Relaxed structures from a DFT study of the reaction Si-CH3 + H2S → Si-SH + CH4 of one molecule with one Si-CH3 bond in hydrogenated amorphous silicon carbide (SiC:H) with 42% H (modelled as Si40C44H60)

They can include metastable forms, forms that only their symmetry keeps from distorting, and reference structures, such as a clean host or a free molecule. Many lattices were held, and may come from another functional. Learned potentials proposed many of the starting structures, and made any amorphous part.

A cell of the film with the gas or its products, at a minimum along the reaction's path (44 C, 62 H, 1 S and 40 Si atoms), relaxed in r2SCAN+rVV10:
147
Lattice="11.4474 0.0899 0.2457 0.0923 10.924 -0.1013 0.2457 -0.1011 11.2469" pbc="T T T"
Si 3.065 0.968 0.243
C 1.927 2.483 0.152
H 6.284 9.407 0.345
H 2.819 9.482 0.346
C 2.161 10.363 0.384
C 3.385 5.408 0.495
H 5.373 0.53 0.986
C 10.586 2.044 1.022
H 7.36 2.735 1.037
C 9.493 5.036 0.989
Si 5.161 5.872 0.963
C 8.617 8.075 0.953
Si 10.47 8.66 0.957
H 10.499 5.43 1.187
H 4.892 7.301 1.206
H 11.284 7.482 1.369
Si 9.538 0.542 1.507
C 4.482 0.932 1.486
H 2.908 5.384 1.488
Si 0.735 2.491 1.653
H 5.343 3.673 1.794
H 4.749 1.895 1.925
H 9.039 4.839 1.974
Si 1.201 10.348 1.972
H 1.924 8.035 2.126
H 7.07 9.98 2.134
C 10.788 10.105 2.129
H 4.255 0.246 2.312
H 0.692 3.816 2.329
C 5.58 4.612 2.318
H 7.243 1.062 2.365
H 6.668 4.579 2.473
H 5.45 8.088 2.615
Si 7.706 8.748 2.634
C 1.306 1.146 2.826
C 8.245 1.135 2.8
H 6.467 6.684 2.798
C 2.077 8.892 2.797
H 3.157 9.092 2.804
H 8.468 2.204 2.904
H 2.358 1.389 3.032
C 6.279 7.682 3.196
H 10.702 7.887 3.486
H 8.604 6.175 3.613
H 3.348 5.128 3.729
H 0.781 1.245 3.78
H 1.787 8.583 3.799
Si 10.434 9.304 3.819
H 4.389 2.032 3.983
H 7.864 3.541 4.039
Si 4.705 4.549 3.976
H 0.764 6.845 4.037
H 10.578 4.364 4.106
C 8.635 9.387 4.172
H 2.422 10.875 4.221
H 5.297 9.804 4.535
Si 8.264 0.424 4.555
H 10.548 1.492 4.564
C 4.557 2.816 4.728
C 8.732 6.263 4.701
Si 5.582 7.383 4.914
C 0.397 6.514 5.007
H 4.163 7.866 4.984
C 7.693 3.516 5.121
Si 10.426 5.43 5.149
H 0.856 9.91 5.134
C 5.577 5.578 5.27
H 3.203 9.462 5.28
C 9.821 1.361 5.37
H 1.949 2.298 5.422
H 1.189 5.944 5.495
Si 8.424 7.958 5.458
C 11.28 9.637 5.49
S 2.887 10.757 5.465
Si 7.399 5.277 5.585
Si 6.151 2.526 5.656
C 6.743 0.737 5.764
H 2.703 5.218 5.766
Si 5.914 9.983 5.877
Si 3.192 2.786 6.082
Si 9.202 3.008 6.109
C 6.686 8.209 6.162
H 8.195 9.959 6.266
Si 11.328 7.998 6.422
Si 10.386 10.936 6.507
C 3.069 4.574 6.567
C 10.255 4.55 6.804
Si 4.828 5.011 6.921
C 9.567 7.725 6.968
C 8.728 10.397 7.095
H 0.858 2.759 7.298
C 5.757 3.383 7.34
H 4.308 8.926 7.362
C 4.873 9.862 7.414
Si 7.539 0.916 7.473
H 2.459 4.724 7.456
C 7.62 5.661 7.466
H 1.675 6.905 7.48
H 4.159 10.662 7.589
C 8.478 2.52 7.679
C 0.949 7.697 7.703
C 3.399 1.935 7.802
Si 9.372 6.034 7.781
H 2.875 0.984 7.895
Si 6.6 7.256 7.854
H 1.542 8.603 7.893
H 4.036 7.061 8.036
Si 11.456 3.915 8.119
H 0.407 0.627 8.216
Si 7.314 3.94 8.152
C 4.93 6.436 8.162
Si 8.887 8.969 8.194
H 0.837 4.966 8.311
C 10.817 0.396 8.363
H 2.784 2.624 8.404
Si 5.096 2.2 8.644
Si 9.694 1.834 8.881
H 2.08 10.119 8.925
C 6.461 0.801 9.015
Si 5.925 9.943 8.961
C 7.294 8.59 9.124
H 4.872 6.037 9.183
H 2.706 4.277 9.476
C 9.926 6.319 9.629
Si 11.581 7.397 9.613
Si 10.2 10.083 9.631
C 10.844 3.038 9.739
H 10.423 5.366 9.877
H 3.884 0.722 10.132
H 1.104 6.465 10.13
H 5.001 9.663 10.089
Si 7.967 1.163 10.247
H 6.617 6.368 10.214
Si 1.296 10.268 10.182
C 5.044 3.106 10.305
Si 6.793 3.947 10.375
Si 0.559 1.731 10.492
C 11.421 9.029 10.524
Si 3.32 3.777 10.733
H 5.236 2.303 11.027
C 6.918 5.707 11.039
Si 7.865 9.072 10.992
C 8.943 10.667 11.012
H 3.166 6.154 11.221
C 7.962 2.758 11.251
Si 8.774 6.27 11.315
Si 9.811 3.273 11.381

A cell of the film with the gas or its products, at a minimum along the reaction's path (44 C, 62 H, 1 S and 40 Si atoms), relaxed in r2SCAN+rVV10:
147
Lattice="11.4474 0.0899 0.2457 0.0923 10.924 -0.1013 0.2457 -0.1011 11.2469" pbc="T T T"
C 1.935 2.479 0.14
Si 3.071 0.963 0.232
H 6.294 9.406 0.33
H 2.825 9.477 0.329
C 2.167 10.358 0.372
C 3.391 5.405 0.483
Si 5.167 5.872 0.948
C 8.622 8.073 0.939
Si 10.477 8.657 0.942
H 5.384 0.536 0.971
C 10.594 2.045 1.012
H 7.368 2.734 1.022
C 9.5 5.037 0.972
H 10.507 5.431 1.171
H 4.901 7.301 1.185
H 11.291 7.478 1.35
Si 9.548 0.54 1.493
C 4.49 0.931 1.471
H 2.915 5.382 1.476
Si 0.747 2.484 1.651
H 5.36 3.673 1.782
H 4.75 1.895 1.913
H 9.047 4.84 1.957
Si 1.215 10.341 1.972
H 1.965 8.027 2.092
H 7.072 9.982 2.113
C 10.794 10.1 2.114
H 4.265 0.241 2.294
H 7.248 1.06 2.341
H 0.699 3.817 2.311
C 5.588 4.615 2.306
H 6.675 4.591 2.466
H 5.434 8.107 2.606
Si 7.701 8.748 2.616
C 1.312 1.136 2.814
C 8.248 1.133 2.782
H 6.443 6.697 2.782
C 2.09 8.878 2.777
H 3.164 9.103 2.805
H 8.471 2.202 2.886
H 2.365 1.336 3.043
C 6.263 7.694 3.183
H 10.688 7.878 3.467
H 8.6 6.177 3.595
H 3.349 5.128 3.715
H 0.793 1.204 3.773
H 1.795 8.557 3.772
Si 10.425 9.297 3.795
H 4.387 2.037 3.966
H 7.864 3.539 4.022
Si 4.707 4.55 3.961
H 0.763 6.842 4.014
H 10.571 4.366 4.084
C 8.628 9.386 4.152
Si 8.26 0.422 4.535
H 10.545 1.493 4.538
H 5.215 9.825 4.561
C 4.559 2.817 4.714
C 8.729 6.265 4.683
Si 5.572 7.383 4.902
C 0.397 6.512 4.985
H 4.154 7.861 4.986
H 0.847 9.906 5.014
C 7.695 3.516 5.105
Si 10.424 5.43 5.13
S 2.865 10.764 5.24
C 9.821 1.361 5.348
C 5.578 5.578 5.256
H 1.958 2.291 5.415
Si 8.42 7.961 5.439
H 1.189 5.94 5.471
H 3.069 9.471 5.547
C 11.283 9.635 5.461
Si 6.153 2.527 5.641
Si 7.399 5.278 5.568
C 6.739 0.734 5.749
H 2.703 5.215 5.756
Si 5.897 9.987 5.88
Si 3.2 2.786 6.071
Si 9.205 3.008 6.09
C 6.681 8.214 6.144
H 8.197 9.96 6.247
H 1.987 0.038 6.41
Si 11.332 7.999 6.397
Si 10.388 10.937 6.48
C 3.072 4.572 6.557
C 10.257 4.55 6.786
Si 4.832 5.012 6.908
C 9.57 7.728 6.946
C 8.733 10.397 7.074
H 0.862 2.761 7.279
C 5.762 3.384 7.326
H 2.464 4.72 7.448
C 7.623 5.664 7.448
H 4.313 8.93 7.367
C 4.879 9.865 7.426
Si 7.543 0.915 7.457
H 1.68 6.907 7.459
H 4.162 10.665 7.571
C 8.482 2.52 7.661
C 0.952 7.697 7.68
C 3.41 1.936 7.792
Si 9.375 6.037 7.762
Si 6.601 7.261 7.84
H 2.898 0.982 7.912
H 1.545 8.601 7.883
H 4.038 7.06 8.024
Si 7.32 3.942 8.136
Si 11.458 3.915 8.103
C 4.933 6.437 8.149
H 0.408 0.641 8.213
Si 8.893 8.971 8.176
C 10.824 0.396 8.339
H 0.84 4.967 8.292
H 2.797 2.629 8.393
Si 5.107 2.201 8.634
Si 9.699 1.834 8.863
H 2.081 10.121 8.912
C 6.472 0.803 9.003
Si 5.933 9.946 8.963
C 7.302 8.591 9.111
H 4.877 6.038 9.17
H 2.713 4.274 9.465
C 9.929 6.32 9.61
Si 11.585 7.395 9.594
Si 10.207 10.083 9.613
C 10.85 3.036 9.723
H 10.425 5.365 9.857
H 3.89 0.72 10.12
H 1.111 6.463 10.106
H 5.023 9.67 10.102
Si 7.977 1.163 10.233
H 6.623 6.366 10.2
Si 1.299 10.266 10.174
C 5.052 3.106 10.293
Si 6.801 3.946 10.361
Si 0.567 1.732 10.484
C 11.425 9.026 10.506
Si 3.327 3.774 10.723
H 5.244 2.303 11.016
C 6.925 5.705 11.024
Si 7.875 9.07 10.977
C 8.953 10.666 10.995
C 7.971 2.758 11.236
H 3.17 6.152 11.21
Si 8.779 6.269 11.3
Si 9.82 3.272 11.369

A cell of the film with the gas or its products, at a minimum along the reaction's path (44 C, 62 H, 1 S and 40 Si atoms), relaxed in r2SCAN+rVV10:
147
Lattice="11.4474 0.0899 0.2457 0.0923 10.924 -0.1013 0.2457 -0.1011 11.2469" pbc="T T T"
H 3.003 6.263 0.014
Si 8.543 6.468 0.133
C 1.934 2.599 0.17
Si 9.561 3.466 0.182
Si 3.073 1.091 0.33
H 6.268 9.542 0.419
C 3.496 5.401 0.472
H 2.825 9.619 0.578
C 2.164 10.496 0.567
C 9.491 5.125 1.05
Si 5.219 5.915 1
C 8.605 8.187 1.027
H 5.383 0.662 1.054
C 10.591 2.158 1.077
H 7.365 2.825 1.087
Si 10.461 8.779 1.064
H 10.501 5.508 1.246
H 2.05 7.535 1.225
H 4.896 7.326 1.288
H 11.142 7.537 1.442
C 4.504 1.099 1.546
H 3.031 5.291 1.456
Si 9.571 0.651 1.605
Si 0.724 2.734 1.653
H 5.498 3.729 1.828
H 4.78 2.08 1.929
H 9.043 4.92 2.036
H 1.247 6.126 1.951
H 0.625 4.123 2.165
C 1.763 7.063 2.164
H 7.097 10.084 2.243
Si 1.236 10.671 2.156
C 10.859 10.216 2.271
H 4.266 0.456 2.402
C 5.672 4.676 2.361
H 7.276 1.162 2.45
H 6.756 4.7 2.539
H 1.096 7.726 2.697
H 5.488 8.199 2.662
Si 7.737 8.842 2.717
H 3.273 9.025 2.727
H 6.495 6.789 2.838
H 2.645 6.876 2.778
C 8.277 1.225 2.892
C 1.266 1.502 2.908
H 8.505 2.291 3.007
H 2.322 1.673 3.152
C 6.3 7.777 3.256
H 10.772 7.982 3.646
S 2.566 9.742 3.613
H 3.401 5.113 3.734
H 8.657 6.276 3.681
H 0.733 1.604 3.855
H 4.487 2.053 3.99
Si 4.767 4.576 3.999
Si 10.504 9.404 3.955
H 7.917 3.621 4.096
H 10.665 4.493 4.177
H 0.93 6.952 4.303
C 8.69 9.466 4.259
Si 8.293 0.493 4.639
H 5.138 9.948 4.643
H 10.573 1.538 4.656
C 4.618 2.836 4.742
C 8.77 6.349 4.772
Si 5.583 7.438 4.959
H 4.171 7.912 5.037
C 7.736 3.588 5.176
Si 10.471 5.535 5.239
C 0.44 6.605 5.205
C 5.608 5.627 5.302
H 0.942 10.006 5.303
C 9.843 1.43 5.462
H 2.027 2.183 5.456
Si 8.446 8.041 5.535
Si 7.431 5.35 5.636
C 11.355 9.75 5.64
Si 6.196 2.584 5.698
H 2.714 5.191 5.728
C 6.763 0.791 5.827
H 1.166 6.016 5.77
Si 5.877 10.06 5.928
Si 3.239 2.775 6.077
Si 9.23 3.084 6.18
C 6.684 8.287 6.203
H 8.212 10.023 6.353
C 3.082 4.569 6.545
Si 11.358 8.103 6.57
Si 10.311 0.099 6.716
C 10.268 4.627 6.877
Si 4.831 5.05 6.936
C 9.58 7.814 7.06
C 8.749 10.464 7.179
H 0.875 2.837 7.358
C 5.778 3.44 7.369
H 2.45 4.72 7.42
H 4.314 8.952 7.365
Si 7.555 0.975 7.534
C 7.634 5.74 7.519
C 4.829 9.914 7.451
H 1.707 7.034 7.621
H 4.062 10.667 7.58
C 8.488 2.586 7.739
C 3.447 1.926 7.791
H 2.925 0.972 7.866
Si 9.383 6.118 7.858
Si 6.59 7.325 7.899
C 0.972 7.814 7.853
H 4.026 7.1 8.063
H 1.554 8.723 8.054
Si 7.324 4.013 8.191
Si 11.474 3.996 8.183
C 4.922 6.478 8.184
H 0.419 0.698 8.323
Si 8.884 9.044 8.29
H 2.796 2.606 8.369
H 0.868 5.044 8.367
C 10.826 0.473 8.469
Si 5.126 2.235 8.657
Si 9.699 1.915 8.954
Si 5.891 10.011 9.002
C 6.473 0.85 9.063
H 2.149 10.181 9.117
H 4.867 6.076 9.205
C 7.27 8.669 9.187
H 2.767 4.325 9.435
C 9.941 6.412 9.709
Si 11.593 7.487 9.741
Si 10.208 10.161 9.727
C 10.851 3.126 9.795
H 10.436 5.457 9.958
H 4.977 9.742 10.142
H 3.852 0.778 10.211
Si 7.975 1.236 10.313
C 5.077 3.137 10.303
H 6.635 6.448 10.254
H 1.101 6.545 10.269
Si 1.313 10.354 10.336
Si 6.807 4.018 10.406
Si 0.567 1.817 10.552
C 11.432 9.128 10.644
Si 3.37 3.822 10.696
H 5.267 2.341 11.032
C 6.951 5.785 11.072
Si 7.848 9.176 11.071
C 8.958 10.757 11.101
C 7.965 2.839 11.3

A cell of the film after the reaction, with the volatile product taken out (43 C, 58 H, 1 S and 40 Si atoms), relaxed in r2SCAN+rVV10:
142
Lattice="11.4474 0.0899 0.2457 0.0923 10.924 -0.1013 0.2457 -0.1011 11.2469" pbc="T T T"
Si 8.552 6.469 0.142
C 1.955 2.577 0.239
Si 9.587 3.47 0.217
Si 3.095 1.064 0.327
H 6.31 9.487 0.436
H 2.854 9.578 0.437
C 3.41 5.506 0.531
C 2.19 10.451 0.486
H 5.4 0.597 1.042
Si 5.179 5.964 1.028
C 8.658 8.172 1.032
C 10.617 2.148 1.114
H 7.373 2.833 1.107
C 9.511 5.134 1.066
Si 10.516 8.755 1.051
H 10.517 5.527 1.265
H 4.897 7.385 1.307
H 2.906 5.506 1.512
H 11.34 7.588 1.473
Si 9.572 0.643 1.596
C 4.521 1.013 1.552
Si 0.771 2.611 1.748
H 5.375 3.761 1.842
H 4.806 1.973 1.985
H 9.056 4.94 2.051
Si 1.238 10.506 2.069
H 2.818 8.385 2.247
H 7.146 10.09 2.215
C 10.84 10.208 2.222
H 4.283 0.325 2.373
H 7.28 1.167 2.45
H 0.715 3.954 2.385
C 5.606 4.699 2.373
H 6.694 4.676 2.526
H 5.491 8.261 2.691
Si 7.765 8.849 2.715
H 6.472 6.822 2.832
C 8.282 1.234 2.887
C 1.34 1.277 2.934
H 8.511 2.301 2.993
H 2.397 1.457 3.17
C 6.306 7.81 3.261
S 2.309 9.059 3.293
H 10.763 7.988 3.599
H 8.639 6.284 3.684
H 3.373 5.192 3.783
H 0.81 1.337 3.888
Si 10.516 9.407 3.92
H 4.458 2.101 4.016
Si 4.734 4.623 4.029
H 7.905 3.634 4.109
H 10.609 4.473 4.184
H 0.83 6.975 4.156
C 8.705 9.489 4.256
Si 8.3 0.515 4.638
H 10.575 1.595 4.647
H 5.089 9.994 4.679
C 4.599 2.88 4.773
C 8.759 6.367 4.774
Si 5.59 7.47 4.969
C 0.429 6.616 5.104
H 4.181 7.948 5.05
C 7.728 3.61 5.19
Si 10.458 5.538 5.229
C 5.605 5.66 5.321
H 0.975 10.037 5.251
C 9.852 1.461 5.456
H 2.012 2.245 5.479
Si 8.451 8.065 5.529
Si 7.425 5.373 5.645
H 1.212 6.045 5.606
C 11.388 9.77 5.601
Si 6.188 2.615 5.718
C 6.763 0.821 5.834
H 2.703 5.248 5.799
Si 5.872 10.094 5.944
Si 3.226 2.823 6.114
Si 9.23 3.107 6.188
C 6.691 8.322 6.207
H 8.215 10.055 6.346
Si 11.377 8.104 6.515
C 3.083 4.611 6.599
Si 10.332 0.119 6.697
C 10.277 4.65 6.883
Si 4.839 5.087 6.963
C 9.6 7.834 7.041
C 8.762 10.493 7.166
H 0.871 2.85 7.37
C 5.779 3.472 7.398
H 4.32 8.989 7.394
Si 7.563 1.006 7.542
H 2.47 4.754 7.489
C 7.639 5.766 7.526
C 4.842 9.948 7.481
H 1.696 6.981 7.578
H 4.082 10.706 7.618
C 3.44 1.968 7.825
C 8.496 2.616 7.754
C 0.982 7.782 7.803
H 2.927 1.008 7.898
Si 9.392 6.139 7.851
Si 6.603 7.358 7.905
H 1.589 8.676 8.001
H 4.038 7.139 8.083
Si 7.331 4.042 8.214
Si 11.476 4.01 8.197
C 4.935 6.518 8.204
H 0.427 0.729 8.318
Si 8.904 9.068 8.271
H 2.785 2.638 8.41
H 0.869 5.053 8.388
C 10.838 0.494 8.456
Si 5.119 2.28 8.696
Si 9.71 1.931 8.963
Si 5.915 10.039 9.021
H 2.119 10.211 9.034
C 6.48 0.888 9.079
H 4.884 6.119 9.226
C 7.298 8.691 9.185
H 2.72 4.331 9.524
C 9.942 6.417 9.703
Si 11.601 7.487 9.704
Si 10.219 10.175 9.717
C 10.866 3.131 9.822
H 10.434 5.459 9.946
H 3.881 0.805 10.204
H 1.111 6.55 10.231
H 5.021 9.762 10.175
Si 7.985 1.254 10.323
H 6.639 6.467 10.277
Si 1.318 10.362 10.278
C 5.063 3.19 10.358
Si 6.812 4.043 10.44
Si 0.584 1.828 10.585
C 11.445 9.125 10.611
Si 3.342 3.862 10.789
H 5.259 2.387 11.081
C 6.936 5.809 11.106
Si 7.889 9.167 11.07
C 8.968 10.765 11.096
H 3.212 6.249 11.232
C 7.98 2.854 11.322

A cell of the film after the reaction, with the volatile product taken out (43 C, 58 H, 1 S and 40 Si atoms), relaxed in r2SCAN+rVV10:
142
Lattice="11.4474 0.0899 0.2457 0.0923 10.924 -0.1013 0.2457 -0.1011 11.2469" pbc="T T T"
Si 8.55 6.468 0.14
C 1.952 2.577 0.235
Si 9.584 3.469 0.213
Si 3.092 1.064 0.328
H 6.308 9.484 0.434
H 2.847 9.575 0.443
C 3.409 5.503 0.53
C 2.187 10.451 0.492
H 5.395 0.593 1.049
Si 5.177 5.96 1.027
C 8.657 8.172 1.03
C 10.613 2.148 1.111
H 7.371 2.832 1.104
C 9.508 5.132 1.062
Si 10.515 8.755 1.05
H 10.515 5.525 1.261
H 4.894 7.38 1.309
H 2.904 5.505 1.51
H 11.338 7.588 1.474
Si 9.569 0.642 1.595
C 4.517 1.018 1.554
Si 0.766 2.615 1.744
H 5.388 3.757 1.842
H 4.806 1.981 1.979
H 9.054 4.938 2.047
Si 1.234 10.51 2.074
H 7.144 10.089 2.213
C 10.838 10.208 2.223
H 2.929 8.486 2.271
H 4.275 0.341 2.382
H 7.276 1.167 2.449
H 0.709 3.963 2.37
C 5.61 4.697 2.372
H 6.697 4.683 2.529
H 5.494 8.256 2.684
Si 7.764 8.848 2.713
H 6.476 6.818 2.83
C 8.279 1.234 2.885
C 1.332 1.285 2.932
H 8.507 2.301 2.993
H 2.389 1.462 3.169
C 6.308 7.807 3.258
S 2.3 9.066 3.308
H 10.762 7.986 3.599
H 8.638 6.283 3.683
H 3.373 5.191 3.777
H 0.803 1.347 3.886
Si 10.512 9.405 3.919
H 4.458 2.1 4.013
Si 4.734 4.622 4.026
H 7.903 3.633 4.107
H 10.609 4.473 4.182
H 0.834 6.971 4.159
C 8.702 9.487 4.255
Si 8.298 0.514 4.637
H 10.573 1.593 4.646
H 5.087 9.992 4.676
C 4.598 2.879 4.77
C 8.758 6.366 4.772
Si 5.587 7.469 4.965
H 4.179 7.945 5.046
C 0.428 6.615 5.105
C 7.727 3.609 5.188
Si 10.456 5.537 5.228
C 5.602 5.659 5.318
H 0.973 10.038 5.252
C 9.849 1.459 5.454
H 2.011 2.242 5.476
Si 8.449 8.064 5.528
Si 7.423 5.372 5.643
H 1.207 6.043 5.613
C 11.386 9.769 5.598
Si 6.186 2.614 5.715
C 6.761 0.819 5.833
H 2.703 5.245 5.793
Si 5.87 10.092 5.941
Si 3.225 2.821 6.111
Si 9.228 3.106 6.186
C 6.689 8.32 6.205
H 8.213 10.054 6.344
Si 11.375 8.103 6.514
C 3.082 4.609 6.594
Si 10.329 0.118 6.695
C 10.274 4.649 6.881
Si 4.836 5.086 6.96
C 9.597 7.833 7.039
C 8.76 10.492 7.165
H 0.87 2.85 7.367
C 5.777 3.471 7.395
H 4.316 8.988 7.392
Si 7.561 1.004 7.54
H 2.468 4.753 7.483
C 7.637 5.765 7.524
C 4.84 9.946 7.478
H 1.695 6.986 7.578
H 4.081 10.706 7.616
C 3.438 1.965 7.822
C 8.494 2.614 7.752
Si 9.389 6.138 7.849
C 0.979 7.785 7.803
H 2.927 1.005 7.894
Si 6.601 7.356 7.903
H 1.584 8.681 8.001
H 4.036 7.138 8.079
Si 7.328 4.04 8.212
Si 11.474 4.008 8.195
C 4.932 6.517 8.201
H 0.425 0.727 8.316
Si 8.902 9.066 8.27
H 2.782 2.634 8.407
H 0.866 5.053 8.385
C 10.837 0.492 8.455
Si 5.117 2.279 8.694
Si 9.708 1.929 8.961
Si 5.913 10.037 9.019
H 2.121 10.21 9.04
C 6.477 0.886 9.077
H 4.88 6.117 9.223
C 7.295 8.69 9.183
H 2.719 4.331 9.52
C 9.94 6.417 9.701
Si 11.598 7.487 9.703
Si 10.217 10.174 9.716
C 10.864 3.13 9.819
H 10.432 5.46 9.945
H 3.88 0.802 10.206
H 1.109 6.55 10.23
H 5.018 9.76 10.172
Si 7.982 1.252 10.321
H 6.635 6.467 10.276
Si 1.316 10.361 10.283
C 5.061 3.189 10.355
Si 6.809 4.043 10.437
Si 0.581 1.827 10.582
C 11.443 9.124 10.611
Si 3.34 3.861 10.786
H 5.255 2.386 11.078
C 6.933 5.808 11.104
Si 7.887 9.166 11.069
C 8.966 10.764 11.095
H 3.214 6.248 11.232
C 7.977 2.853 11.319

A cell of the film with the gas or its products, at a minimum along the reaction's path (44 C, 62 H, 1 S and 40 Si atoms), relaxed in r2SCAN+rVV10:
147
Lattice="11.3069 0.6532 0.2007 0.643 11.8084 0.0345 0.1989 0.0314 11.1319" pbc="T T T"
C 1.985 6.86 0.067
H 3.091 6.856 0.076
C 4.045 2.833 0.437
Si 8.999 5.214 0.38
H 3.098 10.35 0.528
H 3.644 1.841 0.649
H 11.191 6.128 0.58
C 10.37 12.127 0.597
Si 9.145 2.099 0.835
C 7.225 2.232 0.812
H 1.687 6.066 0.75
Si 1.503 8.482 0.93
Si 5.748 5.416 0.965
H 5.479 6.886 0.958
C 10.9 9.222 1.087
Si 6.606 0.54 1.266
C 10.384 6.044 1.317
H 1.597 4.342 1.524
C 7.498 5.09 1.646
H 5.565 10.194 1.694
H 5.255 0.675 1.821
Si 4.029 4.037 1.853
C 8.235 8.205 1.895
Si 10.093 10.865 2.035
H 10.759 5.396 2.115
Si 10.123 7.774 2.078
H 3.072 1.097 2.252
Si 7.566 3.318 2.321
C 2.272 4.459 2.375
C 9.36 2.784 2.558
C 8.256 11.373 2.571
H 10.152 3.529 2.651
Si 7.613 6.604 2.717
C 2.185 8.485 2.66
H 2.164 5.457 2.8
H 2.77 9.397 2.835
C 5.656 9.939 2.76
H 2.849 7.631 2.85
H 5.051 9.038 2.877
H 1.963 3.734 3.139
Si 7.531 9.69 3.053
H 0.666 1.128 3.209
C 3.566 1.112 3.227
H 0.493 6.133 3.316
H 9.433 2.066 3.376
Si 4.722 2.611 3.487
H 5.393 5.816 3.523
C 6.616 2.465 3.637
H 8.731 6.386 3.682
H 5.454 7.562 3.673
C 6.055 6.659 3.762
C 11.056 7.54 3.816
Si 0.756 8.482 3.843
C 10.886 10.563 3.781
Si 4.902 11.29 3.865
H 2.778 1.351 3.957
H 11.461 11.472 4.02
Si 7.138 0.702 4.1
S 0.466 0.966 4.528
H 8.144 4.865 4.603
H 3.799 10.606 4.629
H 1.945 11.721 4.638
H 3.438 5.639 4.878
H 1.054 4.34 5.046
C 8.052 9.598 4.959
C 6.184 11.901 5.037
H 9.332 1.231 5.195
H 1.333 8.657 5.207
C 4.586 3.196 5.252
Si 6.485 3.319 5.294
Si 9.662 10.619 5.254
C 8.491 0.559 5.391
C 7.548 4.814 5.529
Si 6.655 6.447 5.508
Si 10.443 7.131 5.646
H 1.592 2.841 5.725
Si 3.374 4.48 5.823
C 1.587 3.92 5.911
Si 8.324 7.984 5.881
Si 4.94 1.514 6.108
Si 6.742 10.476 6.089
H 9.544 3.298 6.165
H 5.637 9.498 6.348
H 2.646 0.804 6.361
H 11.513 7.867 6.364
H 5.538 6.518 6.482
C 6.604 2.107 6.677
Si 8.884 4.482 6.794
C 10.26 10.288 7.034
Si 7.829 0.804 7.14
C 3.442 1.008 7.089
H 3.768 5.035 7.14
C 10.232 5.776 7.114
H 10.967 9.457 7.05
H 0.84 11.679 7.075
H 11.176 2.5 7.303
Si 0.497 4.159 7.43
H 2.714 7.944 7.527
H 3.076 1.809 7.742
C 7.47 11.11 7.733
H 4.207 11.911 7.718
C 8.404 8.102 7.752
H 5.536 4.24 7.869
Si 6.49 3.132 8.114
Si 11.103 11.61 8.052
C 11.18 3.127 8.198
H 7.434 7.87 8.202
Si 8.792 9.818 8.172
H 6.602 6.215 8.35
H 11.571 8.377 8.273
C 8.135 3.962 8.424
H 3.242 10.563 8.533
Si 9.717 6.973 8.591
C 2.819 7.862 8.621
C 9.068 0.959 8.717
H 0.631 2.026 8.658
H 2.543 4.261 8.793
H 3.878 7.633 8.817
C 1.576 4.775 8.894
H 4.674 2.134 9.079
Si 9.531 2.872 9.087
C 11.277 7.851 9.195
C 5.735 1.939 9.296
Si 7.366 5.43 9.343
Si 2.424 9.596 9.295
Si 6.538 11.886 9.265
Si 1.678 6.58 9.4
H 5.192 11.265 9.388
C 11.928 10.743 9.465
H 1.095 4.324 9.78
H 5.088 4.861 9.908
C 9.19 9.732 10.01
C 8.687 6.494 10.169
H 0.926 0.73 10.339
Si 10.918 9.322 10.27
Si 9.243 11.598 10.35
C 6.046 4.7 10.426
H 3.677 3.261 10.713
H 6.775 8.501 10.728
Si 0.967 11.212 10.707
C 9.87 3.519 10.848
C 7.431 11.531 10.834
Si 5.994 2.847 10.869
H 10.966 3.625 10.932
Si 8.227 8.289 11.003
H 7.242 10.476 11.036
C 2.39 10.019 11.164
